First-principles data

a bilayer of GaSe-type Ga2SeTe (Se-Ga-Ga-Te from the bottom) on GaSe-type Ga2SeTe (Te-Ga-Ga-Se from the bottom) in AbbA CbbC stacking, sites lettered from the bottom, anions in capitals
functional: optB86b-vdW
remark: not checked against measurements
frequency of the shearing vibration between rigid layers: 15.7 cm-1
interlayer breathing mode frequency in the rigid-layer approximation: 22.6 cm-1

In-Zn-O in the amorphous phase (In:Zn at. ratio 1:1), H atom (neighbours Zn at 1.61 Å (which has 3 O), Zn at 1.66 Å (2 O); nearest O at 2.77 and 2.81 Å) at an O vacancy holding one H (charge 0; as H on metal; the missing O was bonded to 1 In and 2 Zn; nearest metals Zn at 1.8 Å, Zn at 1.9 Å, In at 2.7 Å, Zn at 3.2 Å and Zn at 3.7 Å)
functional: r2SCAN meta-GGA
remark: a learned potential made the glass; this form is never the stable one in HSE06
integrated s spin density within the atom's PAW sphere: 0.008 electrons

α-As₂Se₃, nickel atom occupying an arsenic lattice site, Wyckoff position 4e, coordinated by 3 Se at 2.42 Å on average
functional: HSE06 hybrid DFT
remark: this method missed its lab check on levels
0–0 transition energy for electron capture starting from charge state 0: 1.51 eV
structural relaxation energy after a defect of charge 0 captures an electron: 0.27 eV
mean phonon energy ħω for electron capture at q = 0: 19 meV
lower-bound Huang-Rhys factor for capture of an electron by the defect with charge 0: 14.2
classical barrier height Eb for radiationless electron capture at defect charge 0: 1.39 eV
luminescence peak if a centre of charge 0 captures an electron radiatively: 1.23 eV

reaction Co(CH3CH(CH3)NC(CH2)NCH(CH3)CH3)(iPr-amd)* → Co(iPr-amd)* + CH3CH(CH3)NC(CH2)NCH(CH3)CH3* on Co/Si-terminated CoSi2(110), iPr-amd: N,N'-diisopropylacetamidinate
functional: rev-vdW-DF2
remark: this method missed its lab check; no saddle was found on the path
top of the proposed energy profile, referenced to the adsorbed reactant: 0.15 eV